rev-vdW-DF2 run on LiO2Br in P42/ncm, tetragonal finished: elastic stiffness coefficient c11 = 43.56 GPa, elastic stiffness coefficient c12 = 30.53 GPa, elastic stiffness coefficient c13 = 19.30 GPa, elastic stiffness coefficient c33 = 26.92 GPa, elastic stiffness coefficient c44 = -4.18 GPa
MACE-MPA-0 (machine-learned potential) run on K3MoTe4 in I-43m, cubic finished: elastic stiffness coefficient c11 = 23.11 GPa, elastic stiffness coefficient c12 = 4.62 GPa, elastic stiffness coefficient c44 = -0.25 GPa
PET-OMat-S (machine-learned potential) run on PbMgZnSe3 in P3m1 finished: elastic stiffness coefficient c11 = 46.30 GPa, elastic stiffness coefficient c12 = 36.40 GPa, elastic stiffness coefficient c13 = 27.54 GPa, elastic stiffness coefficient c33 = 66.31 GPa, elastic stiffness coefficient c44 = -32.99 GPa
MACE-MPA-0 (machine-learned potential) run on Ru3Ge in Fm-3m, cubic, at the lattice parameters of Fe3Ge finished: elastic stiffness coefficient c11 = 478.7 GPa, elastic stiffness coefficient c12 = 495.9 GPa, elastic stiffness coefficient c44 = 178.8 GPa
HSE run on Sb3AlN2As2 in P3m1, trigonal (remark: doubtful: the cell is unstable against strain in DFT) finished: elastic stiffness coefficient c11 = 99.22 GPa, elastic stiffness coefficient c12 = 31.81 GPa, elastic stiffness coefficient c13 = 3.98 GPa, elastic stiffness coefficient c33 = 10.03 GPa, elastic stiffness coefficient c44 = -2.71 GPa
MACE-MPA-0 (machine-learned potential) run on Co2NiSi2 in P3m1, trigonal finished: elastic stiffness coefficient c11 = 157.0 GPa, elastic stiffness coefficient c12 = 158.4 GPa, elastic stiffness coefficient c13 = 127.7 GPa, elastic stiffness coefficient c33 = 194.4 GPa, elastic stiffness coefficient c44 = 67.88 GPa
r²SCAN run on MnPt2Ga in Fm-3m (remark: doubtful: the cell is unstable against strain in DFT) finished: elastic stiffness coefficient c11 = 140.1 GPa, elastic stiffness coefficient c12 = 212.5 GPa, elastic stiffness coefficient c44 = 72.21 GPa
GGA-PBEsol run on YBi in Pm-3m, cubic (remark: doubtful: the cell is unstable against strain in DFT) finished: elastic stiffness coefficient c11 = 48.35 GPa, elastic stiffness coefficient c12 = 67.51 GPa, elastic stiffness coefficient c44 = -33.32 GPa
SevenNet-0 (machine-learned potential) run on TlVF6 in R-3, rhombohedral (remark: doubtful: it relaxed to a cell whose proportions differ from the given one's by over 8%) finished: elastic stiffness coefficient c11 = -15.70 GPa, elastic stiffness coefficient c12 = 14.10 GPa, elastic stiffness coefficient c13 = -0.50 GPa, elastic stiffness coefficient c33 = -0.06 GPa, elastic stiffness coefficient c44 = -33.70 GPa
r²SCAN run on Ti2Mn2Ir2AlGe in P-4m2, tetragonal (remark: doubtful: the run may have ended in a false, metastable or unconverged electronic or spin state) finished: elastic stiffness coefficient c11 = 73.58 GPa, elastic stiffness coefficient c12 = -160.7 GPa, elastic stiffness coefficient c13 = -73.29 GPa, elastic stiffness coefficient c33 = -3.18 GPa
MACE-MPA-0 (machine-learned potential) run on TaNiAgAl in F-43m, cubic finished: elastic stiffness coefficient c11 = 157.8 GPa, elastic stiffness coefficient c12 = 162.8 GPa, elastic stiffness coefficient c44 = 59.36 GPa
SevenNet-0 (machine-learned potential) run on Ba2HfMoO6 in Fm-3m, cubic finished: elastic stiffness coefficient c11 = -40.05 GPa, elastic stiffness coefficient c12 = 238.0 GPa, elastic stiffness coefficient c44 = 58.15 GPa
MACE-MPA-0 (machine-learned potential) run on Ga3Al2N2Sb3 in I-4m2, tetragonal (remark: doubtful: it relaxed to a cell whose proportions differ from the given one's by over 8%) finished: elastic stiffness coefficient c11 = 79.97 GPa, elastic stiffness coefficient c12 = 81.81 GPa, elastic stiffness coefficient c13 = 68.73 GPa, elastic stiffness coefficient c33 = 101.7 GPa, elastic stiffness coefficient c44 = 16.82 GPa
PET-OMat-S (machine-learned potential) run on Tl3ErV2O8 in P-3m1 finished: elastic stiffness coefficient c11 = 104.3 GPa, elastic stiffness coefficient c12 = 37.20 GPa, elastic stiffness coefficient c13 = 23.87 GPa, elastic stiffness coefficient c33 = 59.52 GPa, elastic stiffness coefficient c44 = 1.31 GPa
GGA-PBEsol run on AgCd5 in I4/mcm, tetragonal (remark: doubtful: the cell is unstable against strain in DFT) finished: elastic stiffness coefficient c11 = 60.82 GPa, elastic stiffness coefficient c12 = 78.26 GPa, elastic stiffness coefficient c13 = 40.91 GPa, elastic stiffness coefficient c33 = 141.2 GPa, elastic stiffness coefficient c44 = 23.26 GPa
SevenNet-l3i5 (machine-learned potential) run on Ag2CuAl3 in P4/mmm, tetragonal (remark: doubtful: it relaxed to a cell whose proportions differ from the given one's by over 8%) finished: elastic stiffness coefficient c11 = 117.3 GPa, elastic stiffness coefficient c12 = 96.59 GPa, elastic stiffness coefficient c13 = 86.33 GPa, elastic stiffness coefficient c33 = 106.6 GPa, elastic stiffness coefficient c44 = 0.11 GPa
CHGNet 0.3.0 (machine-learned potential) run on Ca3CdNb2O9 in P-3m1, trigonal finished: elastic stiffness coefficient c11 = 25.15 GPa, elastic stiffness coefficient c12 = 238.9 GPa, elastic stiffness coefficient c13 = 72.52 GPa, elastic stiffness coefficient c33 = 148.6 GPa, elastic stiffness coefficient c44 = -20.94 GPa
PET-OMat-S (machine-learned potential) run on Ag3Sn4 in P-3m1, trigonal finished: elastic stiffness coefficient c11 = 51.00 GPa, elastic stiffness coefficient c12 = 59.38 GPa, elastic stiffness coefficient c13 = 47.19 GPa, elastic stiffness coefficient c33 = 67.15 GPa, elastic stiffness coefficient c44 = 16.67 GPa
GGA-PBEsol run on MgPt2Ga in Fm-3m, cubic (remark: doubtful: the cell is unstable against strain in DFT) finished: elastic stiffness coefficient c11 = 120.1 GPa, elastic stiffness coefficient c12 = 191.1 GPa, elastic stiffness coefficient c44 = 77.43 GPa
PET-OMat-S (machine-learned potential) run on MnAu2Sn in Fm-3m, cubic finished: elastic stiffness coefficient c11 = 91.11 GPa, elastic stiffness coefficient c12 = 91.22 GPa, elastic stiffness coefficient c44 = 20.46 GPa
PET-OMAD-S (machine-learned potential) run on NaIn2LaP2 in P-3m1, trigonal finished: elastic stiffness coefficient c11 = 57.57 GPa, elastic stiffness coefficient c12 = 69.43 GPa, elastic stiffness coefficient c13 = 30.63 GPa, elastic stiffness coefficient c33 = 85.69 GPa, elastic stiffness coefficient c44 = 15.96 GPa
MACE-MPA-0 (machine-learned potential) run on Ag2PbSnO4 in P-6m2, hexagonal finished: elastic stiffness coefficient c11 = 70.24 GPa, elastic stiffness coefficient c12 = 82.86 GPa, elastic stiffness coefficient c13 = 64.13 GPa, elastic stiffness coefficient c33 = 123.5 GPa, elastic stiffness coefficient c44 = 9.98 GPa
PET-OMat-S (machine-learned potential) run on BaSrRhGe in R3m, rhombohedral finished: elastic stiffness coefficient c11 = 44.75 GPa, elastic stiffness coefficient c12 = 22.64 GPa, elastic stiffness coefficient c13 = -0.09 GPa, elastic stiffness coefficient c33 = -0.12 GPa, elastic stiffness coefficient c44 = -0.02 GPa
PET-OMAD-S (machine-learned potential) run on La2TiN2Te2 in I4/mmm, tetragonal finished: elastic stiffness coefficient c11 = 154.7 GPa, elastic stiffness coefficient c12 = 78.56 GPa, elastic stiffness coefficient c13 = 11.01 GPa, elastic stiffness coefficient c33 = 2.22 GPa, elastic stiffness coefficient c44 = -6.20 GPa